When a Ge-for-Al substitution (Ge_Al) (next to 2 P and 2 Sb) in monoclinic Al2Ga4P3Sb3 (No. 8) (sublattice concentration 1/6) is calculated with DFT (LDA), the computed gap between filled and empty levels is 0.000 eV. When monoclinic Hg3SeTe5Zn3 (No. 6) is calculated with vdW-DF2, the computed gap between filled and empty levels is 0.000 eV. When a neutral S vacancy (site 2 of 4) in Sn4GeS4Se (Cm) (30-atom cell) is calculated with DFT-HSE06, the computed gap between filled and empty levels is 0.000 eV. When a neutral vanadium-on-Co antisite defect in cubic CoGeV (No. 216) (24 atoms per supercell) is calculated with evGW@r2SCAN, the computed gap between filled and empty levels is 0.174 eV. We ran TM on a Sb-for-Se substitution (Sb_Se) (site 1 of 2) in trigonal Cd2HgSeTe2 (No. 156) (sublattice concentration 1/6) and found that its computed gap between filled and empty levels is 0.000 eV. When a Ta-for-Se substitution (Ta_Se) (site 1 of 2) in gamma-gallium selenide (Ta doping level: 25%) is calculated with LDA (VWN), the computed gap between filled and empty levels is 0.000 eV. We ran CAM-B3LYP on Cl substituting for O (site 1 of 2) in CrPO4F (C2/c) (1 in 16) and found that its computed gap between filled and empty levels is 3.419 eV, its net spin moment of the cell is 9 μB and its largest spin moment on one atom is 2.497 μB. We ran DFT (LDA) on orthorhombic ordered Sn0.1Ge0.2Si0.7 (No. 44) and found that its computed gap between filled and empty levels is 0.184 eV. We ran DFT-r2SCAN on a neutral Te vacancy defect (v_Te) (site 4 of 6) in a sheet of BiIn3Te6 (40 atoms per supercell) and found that its computed gap between filled and empty levels is 0.149 eV. When a Sb-for-S substitution (Sb_S) (site 3 of 5) in trigonal PtS10Sn4 (No. 164) (sublattice concentration 1/30) is calculated with M08-HX, the computed gap between filled and empty levels is 0.000 eV. When a neutral Se vacancy defect (v_Se) (site 1 of 5) in orthorhombic Ge7Se7SnTe (No. 25) (32 atoms per supercell) is calculated with optPBE-vdW, the computed gap between filled and empty levels is 0.000 eV. When a neutral Mg interstitial in MgCd2SnO4 (Amm2) (32-atom cell) is calculated with DSH, the computed gap between filled and empty levels is 0.000 eV, the net spin moment of the cell is 0.000 μB and the largest spin moment on one atom is 0.000 μB. When I substituting for S in Ag2HgSnS2Te2 (C2) (1 in 8) is calculated with DFT-r2SCAN, the computed gap between filled and empty levels is 0.000 eV. When In2AlPSb2 (P3m1) is calculated with DFT-HSE06, the computed gap between filled and empty levels is 0.181 eV. We ran r2SCAN+D3(BJ)-ATM on a Se-for-P substitution (Se_P) (site 3 of 3) in monoclinic In2NP (No. 8) (sublattice concentration 1/9) and found that its computed gap between filled and empty levels is 0.000 eV. We ran DFT-HSE06 on a S-for-Br substitution (S_Br) (site 3 of 6) in triclinic Br6GaRb (No. 1) (sublattice concentration 1/18) and found that its computed gap between filled and empty levels is 1.992 eV, its net spin moment of the cell is 1 μB and its largest spin moment on one atom is 0.531 μB.